Simulation summary

CCSD(T)//ωB97X-D3(BJ) run on the gas-phase dissociative electron attachment e⁻ + ZnMe(SiMe3) → ZnMe⁻ + SiMe3 (remark: not checked against measurements) finished: thermodynamic energy threshold E_thr at 0 K = 2.16 eV
r2SCAN + T-matrix and Boltzmann transport run on GaAs, titanium at an interstitial site (Ti_i), charge +1, 3 unpaired electrons, no free-carrier scattering, 1e20 defects/cm³, 300 K, relaxation-time approximation (remark: this method missed its lab check on dopants that give free carriers; the defect's scattering is probably a little low; leaves out scattering by the defect's spin or reorientation) finished: phonon frequency at 50% cumulative lattice thermal conductivity = 1.4 THz, phonon MFP Λ at κ_cum/κL = 50% = 290 nm
PBE0-D3(BJ)/SMD//B3LYP-D4 run on the aqueous cleavage of the Si-N bond of SiF3-N(SiH3)2 (a cluster model of silicon nitride) by H3PO4, 4 further explicit waters, etchant at 1 mol/L, associative path (remark: this method missed its lab check) finished: complexation free energy at 25 °C (reactant complex minus separated reactants) = 27.3 kJ/mol, Gibbs energy of activation Δ‡G for TS1 measured from the isolated reactants (formation of the Si-O bond, 25 °C) = 29.6 kJ/mol, G(first intermediate, adduct) − G(separated reactants) at 25 °C = 0.8 kJ/mol, ΔG of TS2 vs. separated reactants (H transfer, 25 °C) = 30.8 kJ/mol, ΔG of the second intermediate vs. separated reactants (adduct, 25 °C) = 18.2 kJ/mol, Gibbs energy ΔG of the Si–N bond-breaking transition state TS3 at 25 °C referenced to infinitely separated reactants = 20.0 kJ/mol
r2SCAN+rVV10 run on free-standing GeO2(110) thin film (rutile, P42/mnm, 4 cation layers), 2×1 cell, with 2 HCl taken up on each face per 36 Å² cell (remark: not checked against measurements) finished: expansion (+) or contraction (−) of the 1–2 cation layer spacing relative to bulk (numbering starts at the outermost layer, both faces averaged) = 0.2 %, expansion (+) or contraction (−) of the 2–3 cation layer spacing relative to bulk (numbering starts at the outermost layer, both faces averaged) = -0.2 %
DD-PBE0 on HSE06 geometries run on cubic diamond (C), beryllium-tin pair (Be_C–Sn_C), charge +1, spin 1/2, about Cs symmetry, nucleus: C with 4 C at 1.52 to 1.55 Å, 2.37 Å from the atom with the most spin, mean of 4 alike finished: isotropic HFCC for ¹³C = 8.07 MHz, axial component b of the carbon-13 hyperfine tensor (A∥ = a + 2b) = 2.97 MHz, atomic spin population (Voronoi partitioning) = 0.020 electrons
r2SCAN molecular dynamics run on cubic AlSb (F-43m, #216), primary Sb recoil, bonded to 4 Al, 144-atom cell at 0 K, kicked along [1 0.08 0.09], 55° from pointing at a bonded neighbour, on a line that passes 1.6 Å from the Al atom 4.9 Å ahead (remark: not checked against measurements) finished: stored defect energy after relaxation (14.3 eV PKA) = 7.29 eV
DFT (PBEsol) run on (OH + H)/AlN(10-10) at full coverage (one OH atop each surface Al, one H atop each surface N), band of the bend of NH bonded to three Al (the higher in wavenumber of 2 such; one mode per cell) at the reacting site before the step O-H* + HfCl4 → O-HfCl3* + HCl, 0.9 nm² cell (remark: not checked against measurements) finished: surface-normal component of the infrared intensity per cell = 0.0 km/mol
PBEsol ΔSCF on r2SCAN+rVV10 geometries run on hydroxylated m-HfO2(-111) with terminal and bridging OH coverages of 2.3 and 2.3 nm⁻², N atom (in C9H16HfN2; bonded to 2 C and Hf, and to Hf of the surface; N-C 1.38 to 1.47 Å, N-Hf 2.30 Å, N-surface Hf 2.37 Å) of the adsorbed product of the step O-Hf(C5H5)(NMe2)2* + O → O-Hf(C5H5)(NMe2)(NMeCH2)* + OH (earlier: HfCp(NMe2)3 binds at O-H and loses NMe2 as HNMe2), coverage 0.76 per nm² (remark: its lab check passed, but had no case like this; the product may have lower forms) finished: N 1s binding energy (referenced to the vacuum level of the adsorbate-free surface, calibrated to one measured line) = 403.75 eV
DFT (r2SCAN) run on 2H-WSe2 (P63/mmc), Mo on W's site next to interstitial H, 2H polytype, at the measured lattice, charge 0, C2v symmetry finished: average distance between the defect H and its 2 neighbouring W atoms in a supercell of 72 lattice sites sampled at a single k-point = 1.853 Å, net μ_spin = 1 μB
rev-vdW-DF2 run on PtSSe (Se-Pt-S from the bottom) on GaS bilayer with the GaS layer on AbbA and the PtSSe layer on BaC sites, sites lettered from the bottom, anions in capitals, strained to a common lattice (remark: not checked against measurements) finished: E_VBM − E_vac (top side) = -6.541 eV, conduction-band minimum (CBM) measured from the upper-surface vacuum level = -5.036 eV
DD-r2SCAN run on α-quartz SiO2 (P3221, #154), boron at an interstitial site (B_i), net spin 1 μB at charge 0 and 0 μB at charge -1, in a metastable form at charge -1 (remark: one charge is never the lowest (negative U)) finished: transition level ε(0/−1) measured from the VBM = 8.03 eV, transition level ε(0/−1) measured down from the CBM = 2.55 eV
r2SCAN+rVV10 run on short-circuited Mo(110)/Pca2_1-Hf0.5Zr0.5O2(001)/Mo(110) heterostructure, 8 cation planes thick, ordered alloy, bcc Mo strained to fit the film, abrupt single-domain model, polarization counted from cubic fluorite, with V in place of all the outermost cations and 1/2 O added for each outermost cation at its top interface, polarized away from the top interface, at the interface that the polarization points away from (remark: not checked against measurements; the film reconstructed here) finished: areal density of O(film)–Mo(electrode) contacts = 29.0 per nm², shortest contact distance between film O and electrode Mo atoms = 2.03 Å, avg. contact length, film O to electrode Mo = 2.15 Å, areal density of V(film)–Mo(electrode) contacts = 20.2 per nm², shortest contact distance between film V and electrode Mo atoms = 2.73 Å, avg. contact length, film V to electrode Mo = 3.25 Å
r2SCAN-D4//ωB97X-D3(BJ) run on gas-phase dissociation Fe(dmbd)(CO)3 → Fe(CO)3 + dmbd, dmbd: 2,3-dimethylbutadiene (remark: not checked against measurements; the double hybrid and the other functionals disagree) finished: 0 K bond dissociation energy = 2.78 eV
DLPNO-CCSD(T)/CBS//B3LYP-D4 plus ωB97M-V/SMD solvation run on Si–N bond cleavage in SiF3-NHCH3 (a cluster model of SiCN) by HF in aqueous solution, 3 further explicit waters, etchant at 1 mol/L, associative path (remark: this method missed its lab check; ωB97M-V's Si-N barriers are far below those from measured etch rates) finished: Gibbs free energy of activation ΔG‡ at 25 °C for the greatest climb from the reactants or any previously reached minimum = 83.7 kJ/mol, log10 of the Eyring rate constant per bond (s⁻¹) at 25 °C and 1 M etchant = -1.9
hybrid DFT (HSE06) run on regular Hf-O bond near the interface of HfO2-covered InP(001) (In-terminated), 3.0 Å into the amorphous HfO2 from interface 1, the upper cation-terminated (001) face of InP against HfO2, total charge 0, reaction: Hf-O + H2 → Hf-H + H-O (remark: one path at one site in one model; the bonds that change differ from those named; may include a change elsewhere in the stack; not checked against measurements) finished: forward energy barrier = 0.52 eV, ETS − EFS = 0.63 eV, total-energy change from initial to final state = -0.11 eV
RPBE//r2SCAN+rVV10 run on initially bare Ru(10-10), after adsorbing 2.2 F per nm², removal of one surface atom as Ru(g), 0.92 nm² cell (remark: not checked against measurements; an upper bound; its electronic state is in doubt; not fully relaxed; r2SCAN+rVV10's magnetism here may be an artefact) finished: lowest removal energy found among the sites, with any ligands supplied by the surface = 6.80 eV